First-principles data

Q: What does ωB97X-D3(BJ) give for the product complex of the gas-phase reaction Hf(CH3)2Cp2 + SiCl(OSiH3)3 → Hf(CH3)2CpCl + Si(OSiH3)3(cyclo[CHCHCHCHCH]) (singlet; second reactant: a molecular model of a chloride; surface modeled: silica)?
A: The interatomic distance R(Hf-C) for the bond cleaved during the reaction is 4.22 angstrom, the Hf-C MBO (bond broken on reaction) is 0.00, the interatomic distance R(Si-Cl) for the bond cleaved during the reaction is 3.87 angstrom, the Si-Cl MBO (bond broken on reaction) is 0.02, the Hf–Cl distance (bond formed in the reaction) is 2.38 angstrom and the Hf–Cl Mayer BO (bond made in the reaction) is 0.97.